compound	space group	functional	result
Br1 Gd1 O4 W1	P1̄, no. 2	r2SCAN shifted to the HSE06 gap	long-wavelength refractive index 1.95; electronic part of the relative permittivity (εel) 3.82; index of refraction n for 589 nm light 2.00; long-wavelength refractive-index anisotropy 0.114; Δn at 589 nm 0.125; reciprocal dispersive power 32
Ge1 La1 Zn2	P4/mmm, no. 123	r²SCAN	average QTAIM atomic volume of La 21.6 Å³; average QTAIM atomic volume of Zn 19.9 Å³; average QTAIM atomic volume of Ge 25.3 Å³